DFT results

cobalt disilicide (space group Fm$\bar{3}$m, No. 225), (111) cleavage with Ga replacing Si atoms at the fracture plane, fluorite-type structure, 2.05 Ga per nm² (1 per 4 primitive surface cells), charge-neutral cell, cleaved between atomic planes 1.53 Å apart, Si-terminated on both sides
functional: RPBE on rescaled r²SCAN geometries
remark: not checked against measurements
segregation energy per Ga atom from the bulk to the relaxed fracture surface (negative for an embrittler): -0.42 eV
relative change in relaxed cleavage energy compared with the pristine crystal: -5.1 %
relaxed W$_{sep}$ (total for the two surfaces): 2.49 J/m^2